Calculated properties

crystal & case & functional & remark & Ru 3d5/2 core-level binding energy (CLBE, Fermi-level reference, aligned to one measured peak) [eV] & Ru 3d5/2 core-level shift with respect to the substrate line [eV] \\
\hline
H/Ru(0001) (1 ML, fcc hollow) & surface Ru atom (bonded to 2 H and 9 Ru, and to Cl of the adsorbate; level with the adsorbate-free surface's top heavy atom; one of 3 alike) beside reacted Cl2 (split into 2 × Cl (on Ru)), adsorbed at a surface density of 0.99 × 10¹⁴ per cm² & PBEsol ΔSCF on r2SCAN+rVV10 geometries & other products may be lower & 279.87 & -0.12 \\